Computed values

At the r²SCAN shifted to the HSE06 gap level, RbLiScF5 (C2/c) shows a refractive index in the long-wavelength limit of 1.41, an ion-clamped dielectric constant of 1.99, a refractive index at a wavelength of 589 nm of 1.42, a double refraction at long wavelengths of 0.022, a birefringence at 589 nm of 0.023 and a V-number of 91. According to r²SCAN shifted to the HSE06 gap, Ca₂LuSbO₆ (R3̄) has a refractive index in the long-wavelength limit of 1.87, an ion-clamped dielectric constant of 3.49, a refractive index at a wavelength of 589 nm of 1.90, a double refraction at long wavelengths of 0.029, a birefringence at 589 nm of 0.030 and a V-number of 49. At the r²SCAN shifted to the HSE06 gap level, NaCoNp₂O₈ (Cmmm) shows a refractive index in the long-wavelength limit of 2.31, an ion-clamped dielectric constant of 5.35, a refractive index at a wavelength of 589 nm of 2.47, a double refraction at long wavelengths of 0.027, a birefringence at 589 nm of 0.102 and an E_onset (direct absorption, α = 1/μm) of 2.54 eV. At the r²SCAN shifted to the HSE06 gap level, Hg₂Zn₂OF₆ (Fd3̄m) shows a refractive index in the long-wavelength limit of 1.79, an ion-clamped dielectric constant of 3.20, a refractive index at a wavelength of 589 nm of 1.83, an E_onset (direct absorption, α = 1/μm) of 4.25 eV, a calculated energy difference ΔE (absorption onset minus band gap) of 1.68 eV and an E_onset (direct absorption, α = 10/μm) of 4.43 eV. According to r²SCAN shifted to the HSE06 gap, Cs₃Er(PO₄)₂ (P3̄m1) has a refractive index in the long-wavelength limit of 1.68, an ion-clamped dielectric constant of 2.82, a refractive index at a wavelength of 589 nm of 1.69, a double refraction at long wavelengths of 0.026, a birefringence at 589 nm of 0.028 and a V-number of 64. According to r²SCAN shifted to the HSE06 gap, defect chalcopyrite CoGa₂S₄ has a refractive index in the long-wavelength limit of 2.33, an ion-clamped dielectric constant of 5.43, a refractive index at a wavelength of 589 nm of 2.44, a double refraction at long wavelengths of 0.030, a birefringence at 589 nm of 0.043 and a V-number of 15. According to r²SCAN+rVV10 shifted to the HSE06 gap, YAg₅Te₄ (Immm) has a refractive index in the long-wavelength limit of 3.26, an ion-clamped dielectric constant of 10.6, a refractive index at a wavelength of 589 nm of 3.63, a double refraction at long wavelengths of 0.353, a birefringence at 589 nm of 0.694 and an E_onset (direct absorption, α = 1/μm) of 0.78 eV. According to r²SCAN+rVV10 shifted to the HSE06 gap, C₉H₂₀N₂O₄ (Cmc2₁) has a refractive index in the long-wavelength limit of 1.57, an ion-clamped dielectric constant of 2.47, a refractive index at a wavelength of 589 nm of 1.58, a double refraction at long wavelengths of 0.075, a birefringence at 589 nm of 0.080 and a V-number of 65.